compound & space group & case & method & remark & result \\
\hline
monoclinic zirconium oxide & - & Ca-on-Zr substitution neighboring a H interstitial (Ca$_{\mathrm{Zr}}$–H$_{\mathrm{i}}$), charge 0, spin 1/2, about C1 symmetry, nucleus: Zr with 7 O at 2.09 to 2.17 Å, 2.09 Å from the atom with the most spin & HSE06 & this charge is never the stable one & C$_Q$(⁹¹Zr) -37.4 MHz; η$_Q$ 0.26; net spin within the atom's Voronoi cell -0.021 electrons; l = 0 projected spin population in the atom's PAW sphere -0.003 electrons; PAW-sphere p spin population of the atom -0.001 electrons; d-projected spin magnetization within the atom's PAW sphere -0.016 electrons \\
HfZrO4 & Pc & Al on Zr's site next to W on Hf's site, polar orthorhombic phase, Hf and Zr in alternate (001) planes, charge -3, spin 1, about C1 symmetry, nucleus: Zr with 7 O at 2.04 to 2.29 Å, 3.44 Å from the atom with the most spin & PBEsol on HSE06 geometries & not checked against measurements & C$_Q$(⁹¹Zr) 17.6 MHz \\